Formula & Symmetry & System & Method & Result & lab value \\
\hline
A-site-ordered perovskite LaCu3Fe4O12 & - & - & DFT (r2SCAN) & mass density 6.25 g/cm^3; decomposition energy ΔE_d (compound minus competing phases) -10 meV/atom; E_coh per atom 5.00 eV per atom; Fermi-level density of states 0.16 per eV per atom & - \\
LiBaSF & P4/nmm & - & DFT (r2SCAN) & V/N 20 Å³ per atom & - \\
lutetium chromite (LuCrO3) & Pnma & - & r2SCAN+U & largest altermagnetic splitting between spin-up and spin-down bands 0.12 eV; average AM spin splitting 0.022 eV; E(lowest non-altermagnetic order) − E(lowest altermagnetic order) 1.2 meV per magnetic atom & - \\
RbMoBr4 (rubidium molybdenum bromide) & P4/mmm & - & r2SCAN+U+rVV10 & V/N 38 Å³ per atom & - \\
MgAlCrO4 spinel & Imma & double counting: following, kelvin: 600 & PBEsol+DMFT at 600 K & minimum of the magnetic-ion character at the VBM and at the CBM (DMFT, 0 if gapless or if the gap is set by a wide band) 79 %; average long-lived magnetic moment of the Cr atoms from DMFT 2.9 Bohr magnetons & - \\
SrAgAs & P63/mmc & - & HSE06 with spin-orbit coupling & difference between the direct and fundamental band gaps (HSE06+SOC) 0.00 eV; E_g(HSE06) − E_g(HSE06+SOC) 0.07 eV & - \\
WO(PO4) & Pnma & - & r2SCAN+rVV10 & calculated E_gap 0.0 eV & - \\
Nd-Co-Ni-Ga compound Nd3CoNi2Ga3 & P-62m & - & DFT-PBE & shear modulus μ 19 GPa; Young modulus 53 GPa & - \\
SrBi2O6 (strontium bismuth oxide) & P-31m & - & r2SCAN+rVV10 & formation energy per atom -1.5 eV per atom & - \\
NaMnF4 (sodium manganese fluoride) & R-3 & - & DFT-PBE & mass density 2.89 g/cm^3; decomposition energy ΔE_d (compound minus competing phases) 43 meV/atom; E_coh per atom 4.17 eV per atom & - \\
MnP-type palladium monosilicide & Pnma & - & DFT-PBE & mass density 7.42 g/cm^3; decomposition energy ΔE_d (compound minus competing phases) -22 meV/atom; E_coh per atom 4.67 eV per atom; Fermi-level density of states 0.27 per eV per atom & density 7.76 g/cm³ (MnP type) \\
TaOI2 & C2/m & - & DFT-PBE & net spin moment 0.0 Bohr magnetons per atom & - \\
NiMn2VO6 (nickel manganese vanadium oxide) & P1 & element: V & PBEsol+U+V (U and V by linear response) & largest magnetic moment on any atom calculated with PBEsol+U+V 4.01 Bohr magnetons & - \\
SrCu2As4 (strontium copper arsenide) & Fddd & - & DFT (r2SCAN) & formation energy per atom -0.4 eV per atom & - \\
Tl2MgSnTe4 (thallium magnesium tin telluride) & I-42m & - & r2SCAN+rVV10 & net spin moment 0.0 Bohr magnetons per atom & - \\
SnSiO4 & I4_1/amd & - & DFT (r2SCAN) & incompressibility 225 GPa & - \\